{"compound": "Ga5PAs4", "space_group": "Imm2", "system": "(100) surface, 4.0 Å film", "method": "LDA", "remark": "doubtful: it includes the strain energy of another functional's geometry", "specific surface energy [J/m^2]": 0.69}